| crystal | symmetry | theory | remark | ΔE relative to the P-3m1 configuration [meV per atom] |
|---|---|---|---|---|
| ScGaN₂ | No. 166 | PW91 | doubtful: it includes the strain energy of another functional's geometry | 8.738 |
| MgZnO₂ | No. 166 | r2SCAN | - | -1.474 |